DFT results

- MgAu14Al [P4/mmm], neutral Au vacancy (site 3 of 5), 32-atom cell, from the pure elements: PBEsol ΔEf 0.61 eV